formula & space group & system & functional & remark & result \\
\hline
CsCo$_2$S$_2$ & #139 & (101) surface plane, 7.1 Å thin film & BLYP & doubtful: it includes the strain energy of another functional's geometry & surface energy σ 0.3 J/m2 \\
MgLaIr2Ge2 & P-3m1 & - & DFT-HSE06 & - & density of states N(E) averaged over approximately E$_F$ ± 0.2 eV 0.551 states/eV per atom \\
InSb3S6 & Cmc21 & - & TASK & - & hole effective mass m$_h$* harmonically averaged over directions 1.269 m_e \\
GeS$_2$ & #43 & cadmium at the germanium position (site 1 of 2), site fraction 1/12 & PBEsol+D3 & doubtful: it includes the strain energy of another functional's geometry & substitution energy E$_{sub}$ 1.3 eV \\
ScZrZn$_2$ & #63 & (010) surface plane, 4.7 Å thin film & DFT-r2SCAN & - & average nearest-neighbour interatomic distance 2.733 Å; vertical distance between the film's topmost and bottommost nuclei 3.110 Å; minimum interatomic distance 2.588 Å \\
Hf$_3$FeRh$_2$ & #123 & (110) surface plane, 8.8 Å thin film & PBEsol+DMFT & - & largest local d moment surviving at long times in the paramagnet 0.374 μ_B; maximum equal-time d-shell moment 1.751 μ_B; mass enhancement m*/m 1.208 \\
CaCr$_2$HfO$_6$ & #146 & neutral vacant calcium site, 40-atom supercell & DFT-HSE06 & - & calculated width of the largest electronic gap close to E$_F$ 2.704 eV; calculated energy gap between occupied and unoccupied states 0.238 eV; total spin moment per cell 2 μ_B; maximum site-projected spin moment 2.603 μ_B \\
Cd$_4$HgTe$_5$ & #8 & (010) surface plane, 6.9 Å thin film & PET-OMat-S (machine-learned potential) & - & surface energy σ 0.2 J/m2 \\